Simulation summary

Q: What does PBE0-D3(BJ)//ωB97X-D3(BJ) give for gaseous Ti(SiH3)Cl3 (name: trichloro(silyl)titanium) (remark: not checked against measurements)?
A: The vertical ionization energy is 9.53 eV, the adiabatic ionization energy (the cation is rearranged) is 7.75 eV, the vertical electron affinity is 2.11 eV, the adiabatic electron affinity is 2.69 eV and the anion vertical detachment energy is 3.07 eV.

Task: estimate the ωB97M-V//ωB97X-D3(BJ) result for gaseous CF2ICF2I (name: tetrafluoro-1,2-diiodoethane).
Answer: vertical ionization energy 10.09 eV

Q: What does ωB97M-V//ωB97X-D3(BJ) give for gaseous HtBu-amd (name: N,N'-di-tert-butylacetamidine)?
A: The vertical ionization energy is 7.86 eV and the adiabatic ionization energy is 7.36 eV.

Q: What does B2GP-PLYP-D3(BJ)//ωB97X-D3(BJ) give for gaseous GaCl2(OMe) (name: dichloro(methoxo)gallium) (remark: not checked against measurements)?
A: The vertical ionization energy is 10.92 eV, the adiabatic ionization energy is 10.14 eV, the vertical electron affinity is 0.11 eV, the adiabatic electron affinity is 1.47 eV and the anion vertical detachment energy is 3.05 eV.

Q: What does ωB97M-V//ωB97X-D3(BJ) give for gaseous Ge(vinyl)3 (name: trivinylgermanium) (remark: not checked against measurements)?
A: The vertical ionization energy is 6.83 eV, the adiabatic ionization energy is 6.07 eV, the vertical electron affinity is 0.91 eV, the adiabatic electron affinity is 1.66 eV and the anion vertical detachment energy is 2.21 eV.

Q: What does ωB97M-V//ωB97X-D3(BJ) give for gaseous Nb(NtBu)Cl (name: (tert-butylimido)chloroniobium) (remark: not checked against measurements)?
A: The vertical ionization energy is 7.00 eV and the adiabatic ionization energy is 6.82 eV.

Task: estimate the B2GP-PLYP-D3(BJ)//ωB97X-D3(BJ) result for gaseous Ru(allyl)Cl(CO)2 (name: (allyl)dicarbonylchlororuthenium) (remark: not checked against measurements).
Answer: vertical ionization energy 9.00 eV, adiabatic ionization energy 8.38 eV, vertical electron affinity 1.58 eV, adiabatic electron affinity 2.03 eV and anion vertical detachment energy 2.44 eV

Task: estimate the r2SCAN-D4//ωB97X-D3(BJ) result for gaseous Rh(allyl)3 (name: tris(allyl)rhodium) (remark: not checked against measurements).
Answer: vertical ionization energy 7.51 eV, adiabatic ionization energy 6.84 eV, adiabatic electron affinity (the anion is rearranged) 0.19 eV and anion vertical detachment energy (the anion is rearranged) 1.32 eV

Task: estimate the B2GP-PLYP-D3(BJ)//ωB97X-D3(BJ) result for gaseous AlCl(OH2) (name: aquachloroaluminium) (remark: not checked against measurements).
Answer: vertical ionization energy 8.30 eV, adiabatic ionization energy 7.49 eV, adiabatic electron affinity (the anion is in loosely held pieces) 0.19 eV and anion vertical detachment energy (the anion is in loosely held pieces) 0.63 eV

Task: estimate the ωB97M-V//ωB97X-D3(BJ) result for gaseous GaH2(NMe3) (name: dihydrido(trimethylamine)gallium) (remark: not checked against measurements).
Answer: vertical ionization energy 6.29 eV, adiabatic ionization energy 5.28 eV, adiabatic electron affinity 0.56 eV and anion vertical detachment energy 1.05 eV

Task: estimate the B2GP-PLYP-D3(BJ)//ωB97X-D3(BJ) result for gaseous ZrCpH2 (name: (cyclopentadienyl)dihydridozirconium) (remark: not checked against measurements).
Answer: vertical ionization energy 6.57 eV, adiabatic ionization energy 6.26 eV, vertical electron affinity 0.37 eV, adiabatic electron affinity 0.60 eV and anion vertical detachment energy 0.71 eV

Task: estimate the r2SCAN-D4//ωB97X-D3(BJ) result for gaseous TeH(OMe) (name: hydrido(methoxo)tellurium) (remark: not checked against measurements).
Answer: vertical ionization energy 8.52 eV, adiabatic ionization energy 8.17 eV, adiabatic electron affinity 0.95 eV and anion vertical detachment energy 1.71 eV

Task: estimate the r2SCAN-D4//ωB97X-D3(BJ) result for gaseous HfCp(OMe) (name: (cyclopentadienyl)(methoxo)hafnium) (remark: not checked against measurements).
Answer: vertical ionization energy 6.37 eV, adiabatic ionization energy 5.77 eV, vertical electron affinity 0.29 eV, adiabatic electron affinity 0.34 eV and anion vertical detachment energy 0.33 eV

Task: estimate the r2SCAN-D4//ωB97X-D3(BJ) result for gaseous BCl(NMe3) (name: chloro(trimethylamine)boron) (remark: not checked against measurements).
Answer: vertical ionization energy 6.44 eV and adiabatic ionization energy 5.72 eV

Task: estimate the CCSD(T)//ωB97X-D3(BJ) result for gaseous SnF2(OH) (name: difluoro(hydroxo)tin) (remark: not checked against measurements).
Answer: vertical ionization energy 10.34 eV, adiabatic ionization energy 9.34 eV, vertical electron affinity 3.10 eV, adiabatic electron affinity 3.79 eV and anion vertical detachment energy 4.39 eV

Task: estimate the PBE0-D3(BJ)//ωB97X-D3(BJ) result for gaseous TiCl4(PH3) (name: tetrachloro(phosphine)titanium) (remark: not checked against measurements).
Answer: vertical ionization energy 9.87 eV, vertical electron affinity 2.25 eV, adiabatic electron affinity 2.74 eV and anion vertical detachment energy 3.10 eV

Q: What does ωB97M-V//ωB97X-D3(BJ) give for gaseous S(O)H2 (name: dihydridooxosulfur)?
A: The vertical ionization energy is 10.15 eV.

Q: What does ωB97M-V//ωB97X-D3(BJ) give for gaseous WHCl2 (name: dichlorohydridotungsten) (remark: not checked against measurements)?
A: The vertical ionization energy is 8.46 eV, the adiabatic ionization energy is 8.17 eV, the vertical electron affinity is 1.40 eV, the adiabatic electron affinity is 1.79 eV and the anion vertical detachment energy is 2.24 eV.

Task: estimate the B2GP-PLYP-D3(BJ)//ωB97X-D3(BJ) result for gaseous SiCl3(NHtBu) (name: (tert-butylamino)trichlorosilane) (remark: not checked against measurements).
Answer: vertical ionization energy 9.46 eV, adiabatic ionization energy 8.87 eV, adiabatic electron affinity 0.18 eV and anion vertical detachment energy 2.37 eV

Task: estimate the r2SCAN-D4//ωB97X-D3(BJ) result for gaseous Pt(CO)2(NCMe) (name: (acetonitrile)dicarbonylplatinum) (remark: not checked against measurements).
Answer: vertical ionization energy 8.19 eV, adiabatic ionization energy 7.35 eV, adiabatic electron affinity (the anion is in loosely held pieces) 1.14 eV and anion vertical detachment energy (the anion is in loosely held pieces) 1.66 eV

Q: What does ωB97M-V//ωB97X-D3(BJ) give for gaseous Zr(allyl)Cl3 (name: (allyl)trichlorozirconium) (remark: not checked against measurements)?
A: The vertical ionization energy is 9.14 eV, the adiabatic ionization energy is 8.48 eV, the vertical electron affinity is 1.05 eV, the adiabatic electron affinity is 1.66 eV and the anion vertical detachment energy is 2.10 eV.

Task: estimate the r2SCAN-D4//ωB97X-D3(BJ) result for gaseous Ta(NtBu)Cl3 (name: (tert-butylimido)trichlorotantalum) (remark: not checked against measurements).
Answer: vertical ionization energy 9.22 eV, adiabatic ionization energy 8.77 eV, vertical electron affinity 0.66 eV, adiabatic electron affinity 1.06 eV and anion vertical detachment energy 1.65 eV

Q: What does r2SCAN-D4//ωB97X-D3(BJ) give for gaseous MnBr2 (name: manganese dibromide) (remark: not checked against measurements)?
A: The vertical ionization energy is 9.71 eV, the adiabatic ionization energy is 10.06 eV, the vertical electron affinity is 1.39 eV, the adiabatic electron affinity is 1.40 eV and the anion vertical detachment energy is 1.45 eV.

Q: What does ωB97M-V//ωB97X-D3(BJ) give for gaseous AgCl(NH3) (name: amminechlorosilver) (remark: not checked against measurements)?
A: The vertical ionization energy is 9.17 eV, the adiabatic ionization energy is 9.14 eV, the vertical electron affinity is 0.30 eV, the adiabatic electron affinity (the anion is in loosely held pieces) is 0.47 eV and the anion vertical detachment energy (the anion is in loosely held pieces) is 1.71 eV.